| formula | theory | largest local moment [Bohr magnetons] | saturation magnetization [T] | abs(P(E_F)) [%] |
|---|---|---|---|---|
| tetragonal Zr₂Fe | DFT (r2SCAN) | 2.26 | 0.32 | 29 |